Task: estimate the r²SCAN+rVV10 result for Zr2Rh [I4/mcm].
Answer: crystallographic density Dx 8.02 g/cm^3, E_hull (compound itself excluded from the hull) 10 meV/atom, cohesive energy of the solid 6.47 eV per atom and D(EF) 1.37 per eV per atom

Q: What does r²SCAN give for SnTi2BaO6 [R3m, rhombohedral]?
A: The calculated VBM–CBM gap is 1.90 eV.

Task: estimate the r²SCAN+rVV10 result for HgKBrCl [I4/mmm, tetragonal].
Answer: formation energy from the elements -1.23 eV per atom

Q: What does GGA-PBEsol give for Na2HfF6 [P-31m]?
A: The formation energy from the elements is -3.37 eV per atom.

Q: What does G0W0 with spin-orbit coupling give for Cr2ZnHgO8 [Pm, monoclinic]?
A: The calculated VBM–CBM gap is 3.32 eV.

Task: estimate the r²SCAN+rVV10 result for SbAsI6 [R3] (window: 150 450).
Answer: position of the strongest Raman peak between 150 and 450 cm⁻¹ 152 1/cm, absolute Raman efficiency of the dominant line in the 150–450 cm⁻¹ window 2363.2 10⁻⁹ per cm and steradian, total Raman scattering efficiency in the 150–450 cm⁻¹ range (excluding LO modes) 2413.9 10⁻⁹ per cm and steradian, integrated intensity of the strongest Raman peak between 150 and 450 cm⁻¹ relative to the total above 50 cm⁻¹ (LO modes excluded) 11 % and maximum zone-center phonon frequency (no LO–TO splitting) 183 1/cm

Task: estimate the r²SCAN result for PdZr2H2 [I4/mmm, tetragonal].
Answer: cell volume per atom 12.9 Å³ per atom

Task: estimate the r²SCAN result for InHoNdLi [F-43m, cubic].
Answer: crystallographic density Dx 6.63 g/cm^3 and D(EF) 0.66 per eV per atom

Task: estimate the r²SCAN result for In3Sr [Pm-3m, cubic].
Answer: frequency of the lowest Γ-point optical mode 54 1/cm and highest zone-centre vibrational wavenumber excluding the longitudinal-optical (LO) shift 140 1/cm

Q: What does GW (G0W0 from r²SCAN) give for GaLu3O6 [R-3, rhombohedral] (start: r²SCAN)?
A: The calculated VBM–CBM gap is 6.22 eV.

Q: What does phonons alone in r²SCAN, at 300 K give for TiHfSi2 [Amm2, orthorhombic]?
A: The r2SCAN electron mean free path at 300 K is 16.0 nm.

Task: estimate the HSE result for MgNaSb [Pnma, orthorhombic].
Answer: net magnetization 0.00 μ_B/atom